DFT results

Calculations on electrons as charge carriers in Ba₂F₂Te (space group #139) with HSE06 with spin–orbit coupling yield a S (900 K, doping 1e+18 cm⁻³) of -610 μV/K, a S (900 K, doping 1e+19 cm⁻³) of -413 μV/K, a S (900 K, doping 1e+20 cm⁻³) of -227 μV/K and a S (900 K, doping 1e+21 cm⁻³) of -95 μV/K.

Calculations on CaCu5-type Fe₅Y with r2SCAN yield an rms displacement of Y along c at 298 K of 0.091 Å, an Y RMS displacement ⊥ c at 298 K of 0.071 Å, an rms displacement of Fe along c at 298 K of 0.068 Å and a Fe RMS displacement ⊥ c at 298 K of 0.086 Å.

With r2SCAN+rVV10, we obtain for AlGaSe₃TeZn (space group #1) (remark: without LO-TO splitting) an ω_max(Γ) of 361 cm⁻¹.

With r2SCAN with spin–orbit coupling, we obtain for electrons as charge carriers in Bi₂F₂O₉Rb₂Se₃ (space group #8) a S (900 K, doping 1e+18 cm⁻³) of -696 μV/K, a S (900 K, doping 1e+19 cm⁻³) of -498 μV/K, a S (900 K, doping 1e+20 cm⁻³) of -304 μV/K and a S (900 K, doping 1e+21 cm⁻³) of -130 μV/K.

Calculations on Sr3WO6 (space group Cc) with r2SCAN (remark: has imaginary modes; without LO-TO splitting) yield an ω_max(Γ) of 835 cm⁻¹.

With r2SCAN, we obtain for Sc5Ti3N8 (space group R-3m) an average frequency weighted by the Sc partial VDOS of 298 cm⁻¹, an average frequency weighted by the Ti partial VDOS of 251 cm⁻¹ and an average frequency weighted by the N partial VDOS of 505 cm⁻¹.

Calculations on Cd4Te3Se (space group R3m) with r2SCAN and r2SCAN+rVV10 (remark: signs depend on the cell's orientation) yield an ionic contribution to the Pockels coefficient r33 of 0.13 pm/V, an ionic contribution to the Pockels coefficient r22 of 0.55 pm/V, an ionic contribution to the Pockels coefficient r13 of -0.45 pm/V and an ionic contribution to the Pockels coefficient r51 of -0.40 pm/V.

With r2SCAN, we obtain for BaLaNbO₆Zn (space group #1) a frequency of the strongest IR mode of 192 cm⁻¹, a band strength A of the most intense IR absorption of 1429 km/mol, a total IR intensity of 11158 km/mol and a maximum polar-mode LO frequency ωLO of 754 cm⁻¹.